First-principles data

At the r²SCAN with HSE06 band edges level, YSb on GaN(000-1) (remark: this method failed its lab check) shows a Schottky barrier height for electrons of 0.38 eV and a Schottky barrier height for holes of 2.77 eV.

At the r²SCAN+rVV10 with HSE06 band edges level, P6/mmm YSi2(11-20) on Pmn21 Cu3AsS4(010) (remark: this method failed a lab check: a barrier's change between two metals on one substrate) shows a Schottky barrier height for electrons of 0.50 eV and a Schottky barrier height for holes of 0.47 eV.

According to r²SCAN with HSE06 band edges, GaN(0001) covered by ErPt3 (remark: this method failed its lab check; 4f levels left out) has a Schottky barrier height for electrons of 1.36 eV and a Schottky barrier height for holes of 1.80 eV.

At the r²SCAN+rVV10 with HSE06 band edges level, the Pb(111)–NaCl(001) interface shows a Schottky barrier height for electrons of 2.73 eV.

At the r²SCAN+rVV10 with HSE06 band edges level, the trigonal Sb2Te(0001)/hexagonal WS2(0001) interface (remark: this method failed a lab check: a barrier's change between two metals on one substrate) shows a Schottky barrier height for electrons of 0.28 eV and a Schottky barrier height for holes of 1.22 eV.

At the r²SCAN+rVV10 with HSE06 band edges level, P213 RhSi(100) on Fm-3m LaP(100) (remark: this method failed a lab check: a barrier's change between two metals on one substrate) shows a Schottky barrier height for electrons of -0.30 eV and a Schottky barrier height for holes of 0.37 eV.

According to r²SCAN with hybrid band edges, amorphous GaYO3 on Si (remark: a learned potential made the glass; this method failed its lab check) has a ΔE_c (GaYO3 relative to Si) of 1.04 eV and a ΔE_v (hole barrier) of 3.266 eV.

At the r²SCAN with HSE06 band edges level, RuZn3 on SiGe(110) (remark: this method failed its lab check) shows a Schottky barrier height for electrons of 0.79 eV and a Schottky barrier height for holes of 0.25 eV.

At the r²SCAN+rVV10 with HSE06 band edges level, the CsCl-type PrHg(110)/cubic SiGe(110) interface (remark: this method failed a lab check: a barrier's change between two metals on one substrate; 4f levels left out) shows a Schottky barrier height for electrons of 0.68 eV and a Schottky barrier height for holes of 0.33 eV.

At the r²SCAN+rVV10 with HSE06 band edges level, Fm-3m YB12(110) on Fd-3m La2Hf2O7(110) (remark: this method failed a lab check: a barrier's change between two metals on one substrate) shows a Schottky barrier height for electrons of 1.80 eV and a Schottky barrier height for holes of 4.10 eV.

At the r²SCAN+rVV10 with HSE06 band edges level, the cubic TaN(100)/orthorhombic Ca2Si(100) interface (remark: this method failed a lab check: a barrier's change between two metals on one substrate) shows a Schottky barrier height for electrons of 0.48 eV and a Schottky barrier height for holes of 0.20 eV.

At the DFT (r2SCAN) level, substitutional C on the As site at the As-terminated Al(001)/GaAs(001) interface (1.56×10¹⁴ per cm²) (remark: an idealized interface; this method failed its lab check on Si and Ge) shows an electron Schottky barrier height of 0.65 eV and a p-type Schottky barrier height of 0.31 eV.